DFT results

1. PrSm2TaO7 (space group Cmcm): PBE0 crystallographic density Dx 7.87 g/cm3, formation energy with respect to competing phases -2 meV atom⁻¹
2. Hg3S8W4 (space group R3m, no. 160): r2SCAN crystallographic density Dx 7.70 g/cm3, E_coh 4.49 eV per atom
3. B38BiCdSc6Zr14 (space group P3m1, no. 156): r2SCAN crystallographic density Dx 5.77 g/cm3, formation energy with respect to competing phases 29 meV atom⁻¹, E_coh 6.69 eV per atom, electronic density of states at the Fermi level N(EF) 0.19 per eV per atom
4. CaF12Sn3 (space group P-1, no. 2): r2SCAN crystallographic density Dx 3.94 g/cm3, formation energy with respect to competing phases 7 meV atom⁻¹, E_coh 4.36 eV per atom
5. VRe2C2 (space group P63/mmc): r2SCAN crystallographic density Dx 14.04 g/cm3, formation energy with respect to competing phases 103 meV atom⁻¹, E_coh 7.19 eV per atom, electronic density of states at the Fermi level N(EF) 0.50 per eV per atom
6. Ti5CN4 (space group I4/m): r2SCAN crystallographic density Dx 5.32 g/cm3, formation energy with respect to competing phases 1 meV atom⁻¹, E_coh 6.79 eV per atom, electronic density of states at the Fermi level N(EF) 0.38 per eV per atom
7. La3N6O5PrSi4 (space group P213, no. 198): r2SCAN crystallographic density Dx 5.08 g/cm3, formation energy with respect to competing phases 34 meV atom⁻¹
8. AgClIr2P2 (space group P4mm, no. 99): r2SCAN crystallographic density Dx 7.05 g/cm3, formation energy with respect to competing phases 150 meV atom⁻¹, E_coh 4.70 eV per atom, electronic density of states at the Fermi level N(EF) 0.18 per eV per atom